## SnP₂Se₆ in R3, No. 146
optB86b-vdW results
calculated band gap of a free layer: 0.65 eV

## WMo₄B₃ in I4/mcm, No. 140
PBE results
shear modulus: 166 GPa
Young's modulus: 421 GPa

## CsAgCl₂ in Cmcm, No. 63
optB86b-vdW results
net moment: 0.0 μB per atom

## ZnMnWBr₇ in C222₁, No. 20, double counting: following, kelvin: 600
PBEsol+DMFT at 600 K results
magnetic ions' share of the states at the poorer edge of the gap by DMFT, taken as 0 if there is no gap or a wide band sets it: 0.0 %

## tetragonal lanthanum oxyfluoride, start: r²SCAN
G₀W₀@r2SCAN results
least direct gap by G0W0 from r2SCAN: 7.86 eV
excess of the least direct gap over the band gap by G0W0 from r2SCAN: 0.36 eV

## Tl₂CuRhBr₆ in I4/m, No. 87, NM calculation
r2SCAN+rVV10 results
density: 6.66 g/cm³
cohesive energy: 2.99 eV/atom

## Li₃Si in Fm3̄m, No. 225
PBE results
net moment: 0.0 μB per atom

## CrSeCl in P3m1, No. 156
r2SCAN+rVV10 results
density: 4.30 g/cm³
energy above competing phases: -12 meV/atom
cohesive energy: 3.77 eV/atom